First-principles data

| Crystal | Symmetry | System | Functional | Average isomer shift relative to Ir metal [mm/s] |
|---|---|---|---|---|
| tetragonal Ca2RhIr3Sb4 | P-4m2 | iridium-193 Mössbauer spectra | r2SCAN | -0.24 |